Computed values

At the PBEsol level, ZnHg2Te3 in I2_12_12_1 (remark: doubtful: the cell and its end members may not have kept one structure) shows an E_mix (ref. ZnTe and HgTe, both P6422) of 8.912 meV per atom.
According to r2SCAN, ZnHg5Te6 in I222 (remark: doubtful: the cell and its end members may not have kept one structure) has an E_mix (ref. ZnTe and HgTe, both P6422) of -2.890 meV per atom.